First-principles data

| formula | space group | system | functional | remark | relative enthalpy ΔH vs. the P63/mmc polymorph [meV atom⁻¹] |
|---|---|---|---|---|---|
| wurtzite gallium mononitride | - | 10 GPa | LDA | - | -228.1 |
| hexagonal hafnium(III) nitride | P6₃mc | 5 GPa | LDA | doubtful: it includes the strain energy of another functional's geometry | 618.4 |